First-principles data

Within r2SCAN+D3(BJ), CeHI2 in R3m is found to have an enthalpy of formation of -1.57 eV atom⁻¹.